amorphous In-Zn-O with In:Zn = 5:1, In atom (bonded to 4 O; 3.85 Å from the defect) at interstitial H (charge +1; as a hydroxyl; nearest metals In at 2.6 Å, In at 2.8 Å, In at 2.9 Å, In at 2.9 Å and In at 3.1 Å) by r²SCAN (remark: not checked against measurements; a learned potential made the glass; without the cell's charged background, about 0.2 eV higher per unit of positive charge; with the core hole its sign may differ) → initial-state indium 1s core-electron binding energy minus its mean value in the film without defects 0.49 eV, initial-state In 1s core-level binding energy shift relative to the same atom in the defect-free structure 0.04 eV